Ti<sub>2</sub>N<sub>2</sub>S (P6<sub>3</sub>/mmc, no. 194) / r2SCAN / per-atom electron population of the occupied Ti(3d) states: 2.2 / centroid of the occupied Ti 3d PDOS (E<sub>F</sub> = 0): -3.98 eV / per-atom electron population of the occupied N(2p) states: 4.1 / centroid of the occupied N 2p PDOS (E<sub>F</sub> = 0): -4.05 eV / per-atom electron population of the occupied S(3p) states: 4.7 / centroid of the occupied S 3p PDOS (E<sub>F</sub> = 0): -3.45 eV
K<sub>2</sub>Pd<sub>3</sub>ThS<sub>6</sub> (Fmmm, no. 69) / r2SCAN+rVV10 / per-atom electron population of the occupied K(3p) states: 6.0 / potassium 3p band centre (filled states only, valence band top at zero): -13.36 eV / per-atom electron population of the occupied Pd(4d) states: 8.9 / palladium 4d band centre (filled states only, valence band top at zero): -2.58 eV / per-atom electron population of the occupied Th(6d) states: 2.4 / per-atom electron population of the occupied Th(5f) states: 0.6
LiY<sub>2</sub>Ti<sub>2</sub>O<sub>5</sub>S<sub>2</sub> (Immm, no. 71) / r2SCAN / per-atom electron population of the occupied Y(4d) states: 1.3 / centroid of the occupied Y 4d PDOS (E<sub>F</sub> = 0): -5.14 eV / per-atom electron population of the occupied Ti(3d) states: 2.1 / centroid of the occupied Ti 3d PDOS (E<sub>F</sub> = 0): -5.61 eV / per-atom electron population of the occupied O(2p) states: 5.0 / centroid of the occupied O 2p PDOS (E<sub>F</sub> = 0): -6.03 eV
Fe<sub>5</sub>Ni<sub>6</sub>Ir (Immm, no. 71) / r2SCAN / per-atom electron population of the occupied Fe(3d) states: 6.7 / centroid of the occupied Fe 3d PDOS (E<sub>F</sub> = 0): -3.11 eV / per-atom electron population of the occupied Ni(3d) states: 8.8 / centroid of the occupied Ni 3d PDOS (E<sub>F</sub> = 0): -2.33 eV / per-atom electron population of the occupied Ir(5d) states: 8.2 / centroid of the occupied Ir 5d PDOS (E<sub>F</sub> = 0): -3.46 eV